DFT results

Crystal; Space group; System; Theory; Remark; Lowest stable charge [e]
YAG (Y3Al5O12); Ia-3d; Cu on Al's site, on the 16a site with 6 O neighbours at a mean 1.92 Å; r2SCAN with HSE06 band edges; this method missed its lab check; -2